First-principles data

Task: estimate the DD-r²SCAN result for Si on C's site next to interstitial O in 4H-SiC (space group P63mc) (on the hexagonal site of C, net spin 0 μB at charge +2 and 1 μB at charge +1, in a metastable form at charge +1) (remark: one charge is never the lowest (negative U); such values missed their lab check).
Answer: PL FWHM (0 K, hole capture, initial charge +1) 0.36 eV